[r²SCAN] substitutional N at the O site in low-density amorphous InGaZnO4 (ρ = 5.53 g/cm³), at an O site originally bonded to Zn at 2.07 Å, In at 2.09 Å, In at 2.15 Å, Zn at 2.17 Å, Fermi level at the conduction band minimum, against ½N2 and ½O2 (remark: a learned potential made the glass; not checked against measurements, and a related check on crystals missed; a single hole may be bound too weakly; one site in one model): formation energy (charge 0) = 4.41 eV